{"compound": "C2H8CdI2N4Se2", "space_group": "P21/c, No. 14", "method": "rVV10", "lowest optical phonon at the zone centre (negative if imaginary) [cm⁻¹]": 16.09}
{"compound": "C6H6BrN", "space_group": "P21/m, No. 11", "method": "PET-OMAD-S+D3(BJ) (machine-learned potential)", "lowest optical phonon at the zone centre (negative if imaginary) [cm⁻¹]": 17.41}
{"compound": "NaRbLa2O4", "space_group": "P-6m2, No. 187", "method": "MACE-MPA-0 (machine-learned potential)", "lowest optical phonon at the zone centre (negative if imaginary) [cm⁻¹]": 28.17}
{"compound": "Ba5Ga5Cd", "space_group": "P-6m2", "method": "PET-OMAD-S (machine-learned potential)", "lowest optical phonon at the zone centre (negative if imaginary) [cm⁻¹]": 37.27}
{"compound": "C24H18N6", "space_group": "P-1", "system": "at 0.5 GPa", "method": "PET-OMAD-S+D3(BJ) (machine-learned potential)", "lowest optical phonon at the zone centre (negative if imaginary) [cm⁻¹]": 37.58}
{"compound": "KIBr", "space_group": "Cm, No. 8", "method": "r2SCAN", "lowest optical phonon at the zone centre (negative if imaginary) [cm⁻¹]": 14.63, "mean electronic relative permittivity": 4.400, "long-wavelength refractive index (mean over directions)": 2.098}
{"compound": "Ta2Re", "space_group": "I4/mmm, No. 139", "method": "SevenNet-0 (machine-learned potential)", "lowest optical phonon at the zone centre (negative if imaginary) [cm⁻¹]": 86.79}
{"compound": "CdPt2Al", "space_group": "P4/mmm, No. 123", "method": "PBEsol", "lowest optical phonon at the zone centre (negative if imaginary) [cm⁻¹]": 71.82}
{"compound": "InAl4AsSb4", "space_group": "Imm2", "method": "PET-OMAD-S (machine-learned potential)", "lowest optical phonon at the zone centre (negative if imaginary) [cm⁻¹]": 46.92}
{"compound": "Li2ScAlO4", "space_group": "R-3m", "method": "rigid-ion Morse (force field)", "lowest optical phonon at the zone centre (negative if imaginary) [cm⁻¹]": -142.1}
{"compound": "Sr2CaSnO", "space_group": "P4/mmm, No. 123", "method": "MACE-MPA-0+D3(BJ) (machine-learned potential)", "lowest optical phonon at the zone centre (negative if imaginary) [cm⁻¹]": 86.72}
{"compound": "Sr2AuAl", "space_group": "Amm2, No. 38", "method": "HSEsol", "lowest optical phonon at the zone centre (negative if imaginary) [cm⁻¹]": 52.49}